DFT results

HfAl₂O₅ in the amorphous state, one Kr atom, solute at rest in its lowest-energy site in one amorphous cell, centred 0.72 Å from the nearest atom of the solute-free host, minimum solute–host separation r(Kr–O) = 2.63 Å by r2SCAN+rVV10 (remark: a learned potential made the glass; bonds of the glass change; counted from a lower form of the glass) => Bader topological charge of Kr 0.03 e, maximum host-atom displacement 2.06 angstrom, strain energy of the glass network 1.39 eV
Zr₂Al₂O₇ in the amorphous state, one Kr atom, saddle-point configuration at one amorphous cell's bottleneck, nearest atom 0.98 Å from the bottleneck center in the gas-free matrix, minimum penetrant–matrix distance Kr–O 2.47 Å by r2SCAN+rVV10 (remark: a learned potential made the glass; bonds of the glass change; what the saddle joins is unconfirmed; the barrier is only a lower bound for its path; a lower path may be missing) => Bader topological charge of Kr 0.04 e, maximum host-atom displacement 2.47 angstrom, strain energy of the glass network 3.73 eV
Al₂SiO₅ in the amorphous state, one Kr atom, at one cell's bottleneck, in a ring of 4 Al, 2 Si and 6 O atoms, centred 1.37 Å from the nearest atom of the undisturbed glass, closest contact Kr to Al 2.60 Å, at the transition state by r2SCAN+rVV10 (remark: a learned potential made the glass; bonds of the glass change) => Bader topological charge of Kr -0.04 e, maximum host-atom displacement 1.40 angstrom, strain energy of the glass network 2.85 eV